## Ta2WMoSi8 [Cmm2]
GGA-PBE results
formation energy from the elements: -0.40 eV per atom